First-principles data

Calculations on Fe6 Pd1 Pt1 in Fm-3m, #225 (+1.5% uniaxial strain along [001], other dimensions held) with MS2 yield a near-Fermi-level density of states (DOS, window half-width ≈ 0.2 eV) of 1.016 states/eV per atom, a near-EF spin polarization of -69.90 %, a largest atomic spin magnetic moment of 2.910 μ_B, an elastic strain energy of 0.703 meV/atom and a stress along the uniaxial loading direction (positive for tension) of 1.593 GPa. Calculations on Cr3 Rh13 in Amm2, #38 with PBEsol yield a ρ_calc of 11.77 g/cm³, a mean NN distance of 2.582 Å, a unit cell dimension a of 7.468 Å, a lattice constant b of 7.481 Å, a c-axis lattice parameter of 7.542 Å and an average distance from the Rh site to its 12 nearest neighbors of 2.655 Å.